Calculated properties

bare AlN(10-10), ordered monolayer of the thiol C12H26S (R-SH → RS* + H*, R = dodecyl, H* on a surface anion), 3.24 molecules per nm², 1 per cell
functional: optB88-vdW on rev-vdW-DF2 geometries
remark: this kind of calculation missed its lab check; such changes were mostly too negative
WF shift vs. uncoated substrate (flat-band vacuum-level step): -0.88 eV

bare Cu2O(111) surface, ordered monolayer of the amine C10H6F17N (R-NH2 → RNH2*, R = 1H,1H,2H,2H-perfluorodecyl), molecular coverage 3.23 nm⁻², 1 per periodic cell
functional: BEEF-vdW on rev-vdW-DF2 geometries
remark: this kind of calculation missed its lab check; such changes were mostly too negative; a non-stoichiometric surface may be more stable; includes a rearrangement of the surface
WF shift vs. uncoated substrate (flat-band vacuum-level step): -1.72 eV

clean Mo(110), ordered monolayer of the amine C18H39N (R-NH2 → RNH2*, R = octadecyl), molecular coverage 3.58 nm⁻², 1 per periodic cell
functional: rev-vdW-DF2
remark: this kind of calculation missed its lab check; such changes were mostly too negative
work function difference (coated minus uncoated): -2.24 eV

bare TiN(100) surface, ordered monolayer of the amine C6H7N (R-NH2 → RNH2*, R = phenyl), molecular coverage 3.74 nm⁻², 1 per periodic cell
functional: r2SCAN+rVV10 on rev-vdW-DF2 geometries
remark: this kind of calculation missed its lab check; such changes were mostly too negative
work function difference (coated minus uncoated): -0.96 eV

clean Ru(0001), ordered monolayer of the thiol C12H23F3S (R-SH → RS* + ½ H2, R = 12,12,12-trifluorododecyl), molecular coverage 3.17 nm⁻², 1 per periodic cell
functional: rev-vdW-DF2
remark: this kind of calculation missed its lab check; such changes were mostly too negative
work function difference (coated minus uncoated): -0.28 eV

clean Ag(111), ordered monolayer of the carboxylic acid C19H38O2 (R-COOH → RCOO* + ½ H2, R = octadecyl), molecular coverage 3.97 nm⁻², 2 per periodic cell
functional: optB88-vdW on rev-vdW-DF2 geometries
remark: this kind of calculation missed its lab check; such changes were mostly too negative; noisy by about 0.05 eV
work function difference (coated minus uncoated): -0.17 eV

clean W(110), ordered monolayer of the thiol C12H23F3S (R-SH → RS* + ½ H2, R = 12,12,12-trifluorododecyl), molecular coverage 4.72 nm⁻², 1 per periodic cell
functional: BEEF-vdW on rev-vdW-DF2 geometries
remark: this kind of calculation missed its lab check; such changes were mostly too negative
work function difference (coated minus uncoated): -0.67 eV

clean Cu(100), ordered monolayer of the phosphonic acid C8H19O3P (R-PO(OH)2 → RPO3H* + ½ H2, R = octyl), molecular coverage 4.51 nm⁻², 2 per periodic cell
functional: BEEF-vdW on rev-vdW-DF2 geometries
remark: this kind of calculation missed its lab check; such changes were mostly too negative
work function difference (coated minus uncoated): -0.67 eV

pristine anatase TiO2(101), ordered monolayer of the carboxylic acid C13H26O2 (R-COOH → RCOO* + H*, R = dodecyl, H* on a surface anion), molecular coverage 2.58 nm⁻², 1 per periodic cell
functional: rev-vdW-DF2
remark: this kind of calculation missed its lab check; such changes were mostly too negative
WF shift vs. uncoated substrate (flat-band vacuum-level step): -1.13 eV

HfO2(-111) (monoclinic, clean surface), ordered monolayer of the phosphonic acid C12H27O3P (R-PO(OH)2 → RPO3H* + H*, R = dodecyl, H* on a surface anion), molecular coverage 2.29 nm⁻², 1 per periodic cell
functional: optB88-vdW on rev-vdW-DF2 geometries
remark: this kind of calculation missed its lab check; such changes were mostly too negative; protons moved, so the layer isn't quite the equation's product
WF shift vs. uncoated substrate (flat-band vacuum-level step): -1.30 eV

SiO2(101) (α-cristobalite, 4.9 single Si-OH/nm²), ordered monolayer of the aminosilane C16H37NSi (O-H* + R-SiMe2(NMe2) → O-SiMe2R* + HNMe2, R = dodecyl), molecular coverage 2.45 nm⁻², 2 per periodic cell
functional: r2SCAN+rVV10 on rev-vdW-DF2 geometries
remark: this kind of calculation missed its lab check; such changes were mostly too negative
WF shift vs. uncoated substrate (flat-band vacuum-level step): -0.62 eV

bare α-Al2O3(0001), ordered monolayer of the phosphonic acid C4H11O3P (R-PO(OH)2 → RPO3H* + H*, R = butyl, H* on a surface anion), 2.56 molecules per nm², 1 per cell
functional: rev-vdW-DF2
remark: this kind of calculation missed its lab check; such changes were mostly too negative; protons moved, so the layer isn't quite the equation's product; includes a rearrangement of the surface
WF shift vs. uncoated substrate (flat-band vacuum-level step): -0.46 eV